DFT results

At the HSE06 level, the (110) face of Ta₃W₄Cr (P4/mmm) (6.7 Å thick film) shows a density of states within about 0.2 eV of the Fermi level of 0.706 states/eV per atom.
At the LDA level, the (101) face of Nb₅Te₄ (I4/m) (10.3 Å thick film) shows a density of states within about 0.2 eV of the Fermi level of 0.602 states/eV per atom.
According to r²SCAN, a (100) film of Pd5Ni7 (about 12 Å thick ({10-12} on the underlying hexagonal axes), with Ge for the outermost Pd) has a density of states within about 0.2 eV of the Fermi level of 0.938 states/eV per atom, a spin polarisation near the Fermi level of -64.63 % and a largest spin moment on one atom of 1.009 μB.
According to PBEsol+SOC, the (100) surface of CoAg3Cu2 (C2/m) (4.1 Å film) has a density of states within about 0.2 eV of the Fermi level of 0.818 states/eV per atom, a largest spin moment on one atom of 1.682 μB and a largest orbital moment on one atom, in size of 0.157 μB.
According to r2SCAN+SOC, the (100) face of Rh₃Pt₇ (C2/m) (20.6 Å thick film) has a density of states within about 0.2 eV of the Fermi level of 1.640 states/eV per atom.
According to PBEsol, a (100)-cut slab of BaAgSb (~7 Å thick, indexed on the ordered crystal's axes, outermost Ag replaced by Au) has a density of states within about 0.2 eV of the Fermi level of 0.549 states/eV per atom.
According to r²SCAN, the (110) face of Mg₃IrAu₂ (P4/mmm) (13.4 Å thick film) has a density of states within about 0.2 eV of the Fermi level of 0.352 states/eV per atom.
According to HSE06, Sr₂Ga₃ (Fdd2) has a density of states within about 0.2 eV of the Fermi level of 0.455 states/eV per atom.
According to r²SCAN, NiCu2Sn4 (R-3m) has a density of states within about 0.2 eV of the Fermi level of 0.373 states/eV per atom.
According to HSE06, the (100) surface of Au6Sn3Bi (Cmc21) (9.3 Å film) has a density of states within about 0.2 eV of the Fermi level of 0.277 states/eV per atom.
At the MS0 level, the (001) surface of tetragonal YC2 (I4/mmm) (9.2 Å film) shows a density of states within about 0.2 eV of the Fermi level of 0.363 states/eV per atom.
According to PBEsol, the (100) surface of WV2O6 (P42/mnm) (4.6 Å film) has a density of states within about 0.2 eV of the Fermi level of 0.379 states/eV per atom, a spin polarisation near the Fermi level of 72.02 % and a largest spin moment on one atom of 1.323 μB.
At the r2SCAN+D3(BJ) level, a 2D form of Zr₂TaS₆ (C2/m) (layer number N = 1) shows a density of states within about 0.2 eV of the Fermi level of 0.336 states/eV per atom.
According to HSE06, the (110) face of Ti₄Nb₃ (I4/mmm) (11.5 Å thick film) has a density of states within about 0.2 eV of the Fermi level of 1.107 states/eV per atom.
According to HSE06, the (110) face of MnCoGa (I4mm) (6.3 Å thick film) has a density of states within about 0.2 eV of the Fermi level of 0.188 states/eV per atom, a spin polarisation near the Fermi level of 22.37 % and a largest spin moment on one atom of 3.965 μB.
At the HSE06 level, the (0001) face of HgBi₂ (P3̄m1) (10.7 Å thick film) shows a density of states within about 0.2 eV of the Fermi level of 0.832 states/eV per atom.
At the r²SCAN level, the (100) face of NbW₂Mo₄ (Fmmm) (7.9 Å thick film) shows a density of states within about 0.2 eV of the Fermi level of 0.855 states/eV per atom.
At the PBEsol level, the (100) face of Sr₂CuOsO₆ (I4/m) (8.0 Å thick film) (remark: doubtful: the cell isn't fully relaxed) shows a density of states within about 0.2 eV of the Fermi level of 0.338 states/eV per atom, a spin polarisation near the Fermi level of -28.87 % and a largest spin moment on one atom of 0.602 μB.
At the HSE06 level, the (010) surface of Ag5In2Sn2 (P-1) (20.3 Å film) shows a density of states within about 0.2 eV of the Fermi level of 0.316 states/eV per atom.
According to PBEsol, the (101̄0) face of La₃PdSn₃Ge₂ (P6̄2m) (19.8 Å thick film) (remark: doubtful: the cells may differ in a second way, such as a distortion that only some of them made, so their differences needn't come from the stated change) has a density of states within about 0.2 eV of the Fermi level of 0.509 states/eV per atom.
According to LDA, a (112̄0)-cut slab of SrRh₂Zn (~11 Å thick, indexed on the ordered crystal's axes, outermost Rh replaced by Co) has a density of states within about 0.2 eV of the Fermi level of 1.085 states/eV per atom, a spin polarisation near the Fermi level of -57.54 % and a largest spin moment on one atom of 1.552 μB.
According to PBEsol, the (100) surface of MnAu3 (I4/mmm) (6.0 Å film) has a density of states within about 0.2 eV of the Fermi level of 0.480 states/eV per atom and a largest spin moment on one atom of 4.231 μB.
According to PBEsol, the (101) face of Ta₂Ru (P4/mmm) (12.1 Å thick film) has a density of states within about 0.2 eV of the Fermi level of 0.958 states/eV per atom.
At the HSE12s level, the (010) face of Ca₂Ir₂InSn₃ (Cm) (10.8 Å thick film) shows a density of states within about 0.2 eV of the Fermi level of 0.484 states/eV per atom.
According to r2SCAN+SOC, ZrNi₂Al₅ (I4/mmm) has a density of states within about 0.2 eV of the Fermi level of 0.296 states/eV per atom.
According to HSE12s, Ru₅Co (R32) has a density of states within about 0.2 eV of the Fermi level of 0.724 states/eV per atom.
According to PBEsol, the (111) face of L12 Fe₃Ni (6.0 Å thick film) has a density of states within about 0.2 eV of the Fermi level of 1.175 states/eV per atom, a spin polarisation near the Fermi level of -54.68 % and a largest spin moment on one atom of 2.605 μB.
According to r²SCAN, the (110) face of Ta₃Ru₄Al (P4/mmm) (10.8 Å thick film) has a density of states within about 0.2 eV of the Fermi level of 0.595 states/eV per atom.
At the PBEsol level, a (001)-cut slab of Mg₄Y₃Cu₂ (~8 Å thick, indexed on the ordered crystal's axes, outermost Y replaced by Lu) (remark: doubtful) shows a density of states within about 0.2 eV of the Fermi level of 0.745 states/eV per atom.
According to HSE06, the (001) surface of Mn2Pd6Ag (C2/m) (7.8 Å film) (remark: not the ground state) has a density of states within about 0.2 eV of the Fermi level of 0.344 states/eV per atom, a spin polarisation near the Fermi level of -18.42 % and a largest spin moment on one atom of 4.509 μB.
According to SCAN+rVV10, the (010) face of Hf₂CuGe (P2₁/m) (7.5 Å thick film) has a density of states within about 0.2 eV of the Fermi level of 0.653 states/eV per atom.
At the HSE06 level, the (100) face of Co₃Pt (I4/mmm) (3.6 Å thick film) (remark: doubtful: the cells may be in different spin or electronic states, so their differences needn't come from the stated change) shows a density of states within about 0.2 eV of the Fermi level of 0.201 states/eV per atom, a spin polarisation near the Fermi level of -5.17 % and a largest spin moment on one atom of 2.281 μB.